[r2SCAN+rVV10] AlZr6N4 (No. 63): mass per unit volume = 6.65 g/cm3, formation energy ΔE_cp relative to the most competing phases = 52 meV/atom, energy of cohesion = 6.92 eV atom⁻¹, DOS at E_F = 0.37 per eV per atom